Simulation summary

D022 vanadium trialuminide | DFT-r2SCAN | ρ 3.79 g/cm³ | signed distance to the hull of all other phases (positive above) -108 meV atom⁻¹ | cohesive energy E<sub>c</sub> 4.20 eV/atom | D(E<sub>F</sub>) 0.17 per eV per atom
rhombohedral Ta<sub>2</sub>Hf<sub>2</sub>C<sub>3</sub> in R-3m | DFT-r2SCAN | ρ 13.73 g/cm³ | signed distance to the hull of all other phases (positive above) 3 meV atom⁻¹ | cohesive energy E<sub>c</sub> 8.27 eV/atom | D(E<sub>F</sub>) 0.22 per eV per atom
monoclinic ZnOsHf<sub>2</sub> in P2<sub>1</sub>/m | DFT-r2SCAN | ρ 14.14 g/cm³ | signed distance to the hull of all other phases (positive above) 120 meV atom⁻¹ | cohesive energy E<sub>c</sub> 5.98 eV/atom | D(E<sub>F</sub>) 0.68 per eV per atom
rhombohedral Hf<sub>3</sub>CaN<sub>4</sub> in R-3m | DFT-r2SCAN | ρ 10.72 g/cm³ | signed distance to the hull of all other phases (positive above) 12 meV atom⁻¹ | cohesive energy E<sub>c</sub> 6.90 eV/atom | D(E<sub>F</sub>) 0.19 per eV per atom
TiV8Zn3Ga2C4 in P-6m2 | DFT-r2SCAN | ρ 6.29 g/cm³ | signed distance to the hull of all other phases (positive above) 48 meV atom⁻¹ | cohesive energy E<sub>c</sub> 5.05 eV/atom | D(E<sub>F</sub>) 0.41 per eV per atom
monoclinic Sc<sub>3</sub>YO in P2<sub>1</sub>/c | DFT-r2SCAN | ρ 3.85 g/cm³ | signed distance to the hull of all other phases (positive above) 79 meV atom⁻¹ | cohesive energy E<sub>c</sub> 5.02 eV/atom | D(E<sub>F</sub>) 0.64 per eV per atom
monoclinic Ta<sub>2</sub>BiY<sub>2</sub>TlO<sub>12</sub> in P2/c | DFT-r2SCAN | ρ 8.23 g/cm³ | cohesive energy E<sub>c</sub> 6.12 eV/atom
hexagonal BeHf<sub>6</sub>Ge<sub>2</sub> in P-62m | DFT-r2SCAN | ρ 11.98 g/cm³ | signed distance to the hull of all other phases (positive above) 16 meV atom⁻¹ | cohesive energy E<sub>c</sub> 6.02 eV/atom | D(E<sub>F</sub>) 0.84 per eV per atom
khatyrkite (copper dialuminide) | DFT-r2SCAN | ρ 4.52 g/cm³ | signed distance to the hull of all other phases (positive above) 52 meV atom⁻¹ | cohesive energy E<sub>c</sub> 3.85 eV/atom | D(E<sub>F</sub>) 0.32 per eV per atom; vs measured: density 4.27 g/cm³ (θ)
monoclinic Mo<sub>8</sub>Zr<sub>18</sub>B<sub>3</sub> in C2/m | DFT-PBEsol | ρ 7.48 g/cm³ | signed distance to the hull of all other phases (positive above) 73 meV atom⁻¹ | D(E<sub>F</sub>) 0.84 per eV per atom
η-Fe<sub>2</sub>Ti<sub>4</sub>O | DFT-r2SCAN | ρ 5.85 g/cm³ | cohesive energy E<sub>c</sub> 5.37 eV/atom | D(E<sub>F</sub>) 0.39 per eV per atom
orthorhombic GaNi<sub>4</sub>Pr in Cmmm | DFT-r2SCAN | ρ 8.55 g/cm³ | signed distance to the hull of all other phases (positive above) -37 meV atom⁻¹ | D(E<sub>F</sub>) 0.41 per eV per atom
orthorhombic GaTa<sub>2</sub>Zr<sub>2</sub>B<sub>6</sub> in Cmmm | DFT-r2SCAN | ρ 9.34 g/cm³ | signed distance to the hull of all other phases (positive above) 143 meV atom⁻¹ | cohesive energy E<sub>c</sub> 6.87 eV/atom | D(E<sub>F</sub>) 0.38 per eV per atom
tetragonal Ru<sub>2</sub>La<sub>2</sub>Si<sub>2</sub>O in P-4m2 | DFT-PBEsol | ρ 6.97 g/cm³ | signed distance to the hull of all other phases (positive above) 158 meV atom⁻¹ | D(E<sub>F</sub>) 0.61 per eV per atom
trigonal InTlTeO<sub>6</sub> in P321 | DFT-r2SCAN | ρ 7.75 g/cm³ | signed distance to the hull of all other phases (positive above) -8 meV atom⁻¹ | cohesive energy E<sub>c</sub> 3.92 eV/atom
hexagonal MoWC<sub>2</sub> in P-6m2 | DFT-r2SCAN | ρ 12.15 g/cm³ | signed distance to the hull of all other phases (positive above) 2 meV atom⁻¹ | cohesive energy E<sub>c</sub> 7.37 eV/atom | D(E<sub>F</sub>) 0.17 per eV per atom
rhombohedral Ga<sub>2</sub>Ir<sub>7</sub>Pr<sub>3</sub> in R-3m | DFT-r2SCAN | ρ 14.55 g/cm³ | signed distance to the hull of all other phases (positive above) -13 meV atom⁻¹ | D(E<sub>F</sub>) 0.61 per eV per atom
hexagonal Ni<sub>3</sub>W<sub>2</sub>P in P6<sub>3</sub>/mmc | DFT-r2SCAN | ρ 13.46 g/cm³ | cohesive energy E<sub>c</sub> 5.79 eV/atom | D(E<sub>F</sub>) 0.48 per eV per atom
Hf8CoSi3 in P422 | DFT-r2SCAN | ρ 11.79 g/cm³ | signed distance to the hull of all other phases (positive above) 61 meV atom⁻¹ | cohesive energy E<sub>c</sub> 6.40 eV/atom | D(E<sub>F</sub>) 0.63 per eV per atom
MnB in Cmcm | DFT-r2SCAN | ρ 6.54 g/cm³ | signed distance to the hull of all other phases (positive above) 11 meV atom⁻¹ | cohesive energy E<sub>c</sub> 5.17 eV/atom | D(E<sub>F</sub>) 0.31 per eV per atom; vs measured: MnB (orthorhombic, Pnma): density 6.45 g/cm³
β-tellurium trioxide | r2SCAN+rVV10 | ρ 6.42 g/cm³ | signed distance to the hull of all other phases (positive above) -74 meV atom⁻¹ | cohesive energy E<sub>c</sub> 3.78 eV/atom; vs measured: density 5.07 g/cm³
tetragonal ditantalum silicide (Ta<sub>2</sub>Si) in I4/mcm | DFT-r2SCAN | ρ 13.49 g/cm³ | signed distance to the hull of all other phases (positive above) -4 meV atom⁻¹ | cohesive energy E<sub>c</sub> 7.47 eV/atom | D(E<sub>F</sub>) 0.47 per eV per atom; vs measured: density 13.54 g/cm³ (tetragonal, X-ray density)
trigonal Nb<sub>2</sub>YK<sub>2</sub>CsO<sub>8</sub> in P-3 | DFT-r2SCAN | ρ 3.96 g/cm³ | signed distance to the hull of all other phases (positive above) 7 meV atom⁻¹ | cohesive energy E<sub>c</sub> 5.86 eV/atom
monoclinic TaYPbO<sub>6</sub> in P2<sub>1</sub>/c | DFT-r2SCAN | ρ 8.22 g/cm³ | signed distance to the hull of all other phases (positive above) 43 meV atom⁻¹ | cohesive energy E<sub>c</sub> 6.20 eV/atom
orthorhombic GeSi<sub>4</sub>C<sub>5</sub> in Cmc2<sub>1</sub> | r2SCAN+rVV10 | ρ 3.84 g/cm³ | signed distance to the hull of all other phases (positive above) 74 meV atom⁻¹ | cohesive energy E<sub>c</sub> 6.37 eV/atom
Hf2GaN in P63/mmc | DFT-r2SCAN | ρ 11.90 g/cm³ | signed distance to the hull of all other phases (positive above) 46 meV atom⁻¹ | cohesive energy E<sub>c</sub> 6.30 eV/atom | D(E<sub>F</sub>) 0.29 per eV per atom
tetragonal CoReV<sub>2</sub> in P4<sub>2</sub>/mmc | DFT-r2SCAN | ρ 11.15 g/cm³ | signed distance to the hull of all other phases (positive above) 154 meV atom⁻¹ | cohesive energy E<sub>c</sub> 5.55 eV/atom | D(E<sub>F</sub>) 0.79 per eV per atom
orthorhombic Ni<sub>2</sub>Re<sub>7</sub>Ti<sub>9</sub> in Cmmm | DFT-r2SCAN | ρ 11.65 g/cm³ | signed distance to the hull of all other phases (positive above) 22 meV atom⁻¹ | cohesive energy E<sub>c</sub> 6.24 eV/atom | D(E<sub>F</sub>) 0.60 per eV per atom
orthorhombic Ga<sub>7</sub>InHg<sub>4</sub>O<sub>16</sub> in Pmc2<sub>1</sub> | r2SCAN+rVV10 | ρ 8.19 g/cm³ | signed distance to the hull of all other phases (positive above) 44 meV atom⁻¹ | cohesive energy E<sub>c</sub> 4.18 eV/atom
cubic erbium trialuminide (ErAl<sub>3</sub>) in Pm-3m | DFT-r2SCAN | ρ 5.54 g/cm³ | signed distance to the hull of all other phases (positive above) -19 meV atom⁻¹ | D(E<sub>F</sub>) 0.27 per eV per atom; vs measured: density 5.498 g/cm³ (X-ray density)
Tl3Sr2YO8 in P21/m | DFT-r2SCAN | ρ 8.18 g/cm³ | signed distance to the hull of all other phases (positive above) 0 meV atom⁻¹ | cohesive energy E<sub>c</sub> 4.64 eV/atom
monoclinic AlSrSiN<sub>3</sub> in Cc | DFT-r2SCAN | ρ 4.19 g/cm³ | signed distance to the hull of all other phases (positive above) 5 meV atom⁻¹ | cohesive energy E<sub>c</sub> 5.53 eV/atom; vs measured: AlSrSiN3 (orthorhombic, Cmc21): density 4.145 g/cm³ (calculated from X-ray cell)